DFT-PBE run on Hf2Ta2NbC5 (No. 166), +1% isotropic strain within the (0001) plane finished: N(E) within ~0.2 eV of EF = 0.255 states/eV per atom, E(ε) − E(0) = 4.313 meV per atom, avg. in-plane stress (+ = tension) = 5.898 GPa